[hybrid DFT (HSE06)] tetragonal SrGaN(100) (P4/nmm, No. 129), 5.7 Å thin film: computed bandgap = 0.65 eV
[HISS] monoclinic TeSe2 (C2, No. 5), 2D sheet, N = 2 layers: computed bandgap = 2.48 eV
[PBE0@PBE] monoclinic In6TeS3Se2 (Cm, No. 8): computed bandgap = 1.85 eV
[HISS+SOC] monoclinic BaTiV2O8(110) (C2/m, No. 12), 14.1 Å thin film: computed bandgap = 3.07 eV